Computed values

bare non-crystalline HfO₂, C atom (in C3H9Si; bonded to 3 H and Si; C-Si 1.90 Å) of reacted SiMe3Cl (split into C3H9Si (on O) and Cl (on Hf)), adsorbate coverage of 0.84 per nm² | r2SCAN ΔSCF on r2SCAN+rVV10 geometries (remark: not checked against measurements; one small patch, and a learned potential made the glass; other products may be lower) | C 1s photoelectron line shift in binding energy, with C coordinated to 3 H and one Si in TMCS vapor set to zero -0.59 eV | initial-state part of the C 1s shift relative to C bonded to 3 H and Si in gaseous SiMe3Cl 0.82 eV | ΔE_FS, final-state part of the C 1s CLS referenced to C bound to 3 H and Si in gaseous (CH3)3SiCl -1.41 eV
α-cristobalite SiO2(101) with 4.9 single silanols per nm², gain peak (mostly the antisymmetric Si-O stretch of O bonded to two Si) in the infrared difference spectrum (after less before, reacting groups only, field normal to the surface, 20 cm-1 line width) of the step Si-O-H* + HfCl4 → Si-O-HfCl3* + HCl (earlier: SiCl4 binds at O-H and loses Cl as HCl, then H2O replaces the grafted group's Cl with OH, releasing HCl (three times)), 1.6 nm² cell | r2SCAN+rVV10 (remark: not checked against measurements; the product may have lower forms) | IR band strength gained per cell, quoted for a single line with the same peak height 5.0 km/mol
initially bare Si(100), with buckled dimers (p(2×2)), then modified (added Br: 8.5 per nm²), recoil ejection of Br from the surface, kick along the outward normal to the Br atom, which has 1 Br-Si bond to the surface and is outermost, 1.18 nm² cell at 0 K | r2SCAN molecular dynamics (remark: this method missed its lab check on differences between elements' cohesive energies) | critical recoil energy for the Br to be ejected as Br₃Si 3.58 eV
Mo(110) (clean surface), O atom (bonded to C and Si, and to Mo of the surface; one of 3 alike) of intact adsorbed Si(nPr)(OMe)3, adsorbate coverage of 0.65 per nm² | r2SCAN on r2SCAN+rVV10 geometries (remark: at best metastable, as a reacted form is lower) | atoms-in-molecules (AIM) charge on O in the ground state -1.42 e | net Bader charge of the core-ionized oxygen atom, core-hole charge included -0.86 e | gain in QTAIM electron population of the adsorbate due to the core hole (exaggerates the charge transfer) 0.44 | range (max − min) of O 1s shifts over like atoms in the initial-state approximation 0.13 eV